Mg2TiRh5B2 (P4/mbm, #127), (100) surface, Rh-terminated, with Mg beneath; DFT-r2SCAN; mean of the two principal surface stresses (tension positive) -0.8 N/m